Simulation summary

Compound; System; Functional; Remark; Segregation energy to the free surface, referenced to a substitutional solute in bulk Mo, most favourable site on either fracture surface (negative favours segregation) [eV]
Mn at the Σ9 (114)[1-10] symmetric tilt grain boundary in bcc Mo; one solute atom per 0.84 nm²; DFT (r2SCAN); not checked against measurements; -1.15